## (101) tetragonal Cs<sub>2</sub>TeCl<sub>4</sub>Br<sub>2</sub> surface [#139], 12.2 Å thick
HSE06 results
surface formation energy: 0.05 J/m2

## Sr2MnWO6 [P21/c], neutral Sr vacancy, 40-atom cell, from the pure elements
GAM results
remark: not the ground state; doubtful: it includes the strain energy of another functional's geometry
formation enthalpy: 4.83 eV

## hexagonal ZnRu<sub>3</sub>Mn<sub>3</sub>P<sub>4</sub> [#187], As substituting for P (9-fold site), sublattice concentration 1/12
vdW-DF2 results
remark: doubtful: it includes the strain energy of another functional's geometry
substitution energy: 0.84 eV

## triclinic Al<sub>2</sub>Ga<sub>2</sub>NP<sub>3</sub> [#1], neutral Ga-on-P antisite defect (site 3 of 3), 32-atom simulation cell, with respect to the elemental phases
HSE06 results
remark: doubtful: it includes the strain energy of another functional's geometry
formation enthalpy: 3.31 eV